First-principles data

When an O vacancy near the interface between monoclinic HfO2(001) and amorphous SiO2, HfO2 on top (0.8 Å from interface 2, on the monoclinic HfO2 side) is calculated with HSE06 (remark: one site in one model; this method missed its lab check), the trap level Et(+1/0) above EV of monoclinic HfO2 is 4.20 eV and the trap level Et(0/-1) above EV of monoclinic HfO2 is 5.42 eV.